formula & symmetry & theory & ω$_{LO}$,max [cm^-1] \\
\hline
inverse spinel Zn2SnO4 & Imma & r2SCAN & 667 \\
Bi3FeMo2O12 & C2/c & r²SCAN+U and HSE06 & 909 \\
K2Na4Be2O5 & P42/mnm & r2SCAN & 1012 \\
Ba$_3$Sc$_4$O$_9$ & R$\bar{3}$ & r2SCAN & 724 \\
YCuS$_2$ & P2$_1$2$_1$2$_1$ & r2SCAN & 364 \\
monoclinic double perovskite Sr$_2$SmNbO$_6$ & - & r2SCAN & 690 \\
Mn2SiSe4 & Pnma & r²SCAN and PBEsol+U & 455 \\
Cs3BS3 & P21/c & r²SCAN and r²SCAN+rVV10 & 824 \\
Ca$_5$P$_8$ & C2/m & r2SCAN & 497 \\
Ba$_3$YPtRuO$_9$ & C2/m & r²SCAN and HSE06 & 768 \\
Cu$_4$TiTe$_4$ & I$\bar{4}$2m & r2SCAN & 285 \\
Al$_2$VO(BO$_3$)$_2$ & R32 & r²SCAN+U and HSE06 & 1415 \\